Simulation summary

r2SCAN+rVV10 run on initially bare Rh(111), after adsorbing 5.4 S per nm², removal of one surface atom as Rh(g), 0.75 nm² cell (remark: not checked against measurements; an upper bound; r2SCAN+rVV10's magnetism here may be an artefact) finished: energy cost of removal at the easiest site found, with any ligands abstracted from the surface = 7.43 eV
r2SCAN+rVV10 run on β-Si3N4(10-10) surface bearing 4.5 NH2 and 4.5 NH per nm², with 0.8 HF per nm² adsorbed, removal of one surface atom as NH3(g), 1.32 nm² supercell (remark: not checked against measurements; an upper bound) finished: energy cost of removal at the easiest site found, with any ligands abstracted from the surface = 0.43 eV
RPBE//r2SCAN+rVV10 run on GaN(0001) with 75% of the surface Ga atoms terminated by OH and 25% by H2O, after adsorption of 7.6 HCl/nm², removal of one surface atom as GaCl3(g), 1.05 nm² supercell (remark: not checked against measurements; a rebuilt layer, which a real surface needn't reach; an upper bound; the polar slab has an unscreened field; the starting surface has a lower form) finished: energy cost of removal at the easiest site found, with any ligands abstracted from the surface = 1.00 eV
RPBE//r2SCAN+rVV10 run on initially bare InP(110), after adsorbing 12.2 I per nm², removal of one surface atom as PI3(g), 1.47 nm² cell (remark: not checked against measurements; a lower structure may exist; a rebuilt layer, which a real surface needn't reach; an upper bound) finished: energy cost of removal at the easiest site found, with any ligands abstracted from the surface = -0.43 eV
rev-vdW-DF2//r2SCAN+rVV10 run on initially bare tetragonal SrTiO3(001), TiO2-ended, after adsorbing 5.0 HCl per nm², removal of one surface atom as H2O(g), 1.21 nm² cell (remark: not checked against measurements; a rebuilt layer, which a real surface needn't reach; an upper bound) finished: energy cost of removal at the easiest site found, with any ligands abstracted from the surface = 1.21 eV
RPBE//r2SCAN+rVV10 run on Br-adsorbed Pd(111) (θ = 3.8 Br/nm², initially adsorbate-free surface), removal of one surface atom as PdBr2(g), 0.79 nm² supercell (remark: not checked against measurements; an upper bound; its electronic state is in doubt; r2SCAN+rVV10's magnetism here may be an artefact) finished: energy cost of removal at the easiest site found, with any ligands abstracted from the surface = 3.69 eV
HSE06//r2SCAN+rVV10 run on fluorinated anatase TiO2(101), with 5.2 terminal F and 5.2 bridging F per nm², after adsorbing 0.9 HF per nm², removal of one surface atom as TiF4(g), 1.16 nm² supercell (remark: not checked against measurements; an upper bound) finished: energy cost of removal at the easiest site found, with any ligands abstracted from the surface = 1.30 eV
r2SCAN+rVV10 run on initially bare 4H-SiC(11-20) after adsorption of 14.9 HF per nm², removal of one surface atom as CF4(g), 1.07 nm² supercell (remark: not checked against measurements; a rebuilt layer, which a real surface needn't reach; an upper bound) finished: energy cost of removal at the easiest site found, with any ligands abstracted from the surface = 11.28 eV
rev-vdW-DF2//r2SCAN+rVV10 run on pristine CoSi2(111) slab with Si-Co-Si trilayer termination after Br adsorption at 3.6 per nm², removal of one surface atom as CoBr3(g), 1.10 nm² supercell (remark: not checked against measurements; an upper bound) finished: energy cost of removal at the easiest site found, with any ligands abstracted from the surface = 5.62 eV
r2SCAN+rVV10 run on Ge(111) with a full top-site Cl termination (one Cl per top Ge atom) after adsorbing 3.2 Cl per nm², removal of one surface atom as GeCl3(g), 1.25 nm² supercell (remark: not checked against measurements; a rebuilt layer, which a real surface needn't reach; an upper bound) finished: energy cost of removal at the easiest site found, with any ligands abstracted from the surface = 2.42 eV
r2SCAN+rVV10 run on N-adsorbed Nb(110) (θ = 6.5 N/nm², initially adsorbate-free surface), removal of one surface atom as Nb(g), 0.92 nm² supercell (remark: not checked against measurements; a rebuilt layer, which a real surface needn't reach; an upper bound) finished: energy cost of removal at the easiest site found, with any ligands abstracted from the surface = 8.43 eV
RPBE//r2SCAN+rVV10 run on AlN(0001) with 75% of the surface Al atoms terminated by OH and 25% by H2O, after adsorption of 6.0 HCl/nm², removal of one surface atom as AlCl3(g), 1.00 nm² supercell (remark: not checked against measurements; a rebuilt layer, which a real surface needn't reach; an upper bound; the polar slab has an unscreened field; the starting surface has a lower form) finished: energy cost of removal at the easiest site found, with any ligands abstracted from the surface = 1.39 eV
r2SCAN+rVV10 run on a-Si2N2O surface with 1.7 NH2, 3.4 OH and 3.4 NH per nm², after 0.8 HF per nm² have adsorbed, removal of one surface atom as NH3(g), 1.18 nm² supercell (remark: not checked against measurements; a rebuilt layer, which a real surface needn't reach; an upper bound; one patch of a glass that a learned potential made; the starting surface has a lower form) finished: energy cost of removal at the easiest site found, with any ligands abstracted from the surface = 4.52 eV
rev-vdW-DF2//r2SCAN+rVV10 run on rearranged form of bare C54-TiSi2(001), after adsorbing 5.1 S per nm², removal of one surface atom as SiS(g), 1.57 nm² supercell (remark: not checked against measurements; a rebuilt layer, which a real surface needn't reach; an upper bound) finished: energy cost of removal at the easiest site found, with any ligands abstracted from the surface = 4.37 eV
r2SCAN+rVV10 run on fluorinated MgO(111), with 13.1 bridging F per nm², after adsorbing 2.2 HF per nm², removal of one surface atom as MgF2(g), 0.92 nm² cell (remark: not checked against measurements; an upper bound) finished: energy cost of removal at the easiest site found, with any ligands abstracted from the surface = 5.00 eV
r2SCAN+rVV10 run on VN(100), initially unterminated, after 6.0 N/nm² were exchanged for 3 Cl each, removal of one surface atom as VCl(g), 0.67 nm² supercell (remark: not checked against measurements; a rebuilt layer, which a real surface needn't reach; an upper bound; its electronic state is in doubt) finished: energy cost of removal at the easiest site found, with any ligands abstracted from the surface = 5.35 eV
RPBE//r2SCAN+rVV10 run on Cl-adsorbed Ru(10-10) (θ = 4.4 Cl/nm², initially adsorbate-free surface), removal of one surface atom as RuCl3(g), 0.92 nm² supercell (remark: not checked against measurements; an upper bound; its electronic state is in doubt; r2SCAN+rVV10's magnetism here may be an artefact) finished: energy cost of removal at the easiest site found, with any ligands abstracted from the surface = 7.10 eV
rev-vdW-DF2//r2SCAN+rVV10 run on initially bare Ag(111), after adsorbing 1.2 Br per nm², removal of one surface atom as AgBr(g), 0.86 nm² cell (remark: not checked against measurements; an upper bound) finished: energy cost of removal at the easiest site found, with any ligands abstracted from the surface = 3.33 eV
r2SCAN+rVV10 run on O-adsorbed Ir(100) (θ = 3.4 O/nm², initially adsorbate-free surface), removal of one surface atom as IrO3(g), 1.18 nm² supercell (remark: not checked against measurements; an upper bound) finished: energy cost of removal at the easiest site found, with any ligands abstracted from the surface = 7.15 eV
HSE06//r2SCAN+rVV10 run on Si(111):OH (1 ML OH on the top Si atoms) after substitution of 5.2 OH nm⁻² by Cl, removal of one surface atom as SiCl2(g), 1.15 nm² supercell (remark: not checked against measurements; an upper bound) finished: energy cost of removal at the easiest site found, with any ligands abstracted from the surface = 5.61 eV
RPBE//r2SCAN+rVV10 run on Cl-covered In0.5Ga0.5As(110) at a coverage of 16.5 Cl atoms/nm², starting from the clean surface, removal of one surface atom as InCl3(g), 1.46 nm² supercell (remark: not checked against measurements; a rebuilt layer, which a real surface needn't reach; an upper bound; the alloy is an ordered stand-in) finished: energy cost of removal at the easiest site found, with any ligands abstracted from the surface = 0.06 eV
r2SCAN+rVV10 run on reconstructed α-cristobalite SiO2(101) bearing NH2, after adsorption of 1.2 HCl/nm², removal of one surface atom as H2O(g), 1.63 nm² supercell (remark: not checked against measurements; an upper bound; the surface is metastable, as it has a lower form) finished: energy cost of removal at the easiest site found, with any ligands abstracted from the surface = 4.16 eV
RPBE//r2SCAN+rVV10 run on originally bare (0001) face of alpha-Al2O3 after uptake of 7.3 HF molecules per square nanometer, removal of one surface atom as H2O(g), 1.37 nm² supercell (remark: not checked against measurements; a rebuilt layer, which a real surface needn't reach; an upper bound) finished: energy cost of removal at the easiest site found, with any ligands abstracted from the surface = 1.35 eV
r2SCAN+rVV10 run on initially bare Au(100), after adsorbing 8.9 F per nm², removal of one surface atom as AuF3(g), 1.34 nm² cell (remark: not checked against measurements; a rebuilt layer, which a real surface needn't reach; an upper bound) finished: energy cost of removal at the easiest site found, with any ligands abstracted from the surface = 3.83 eV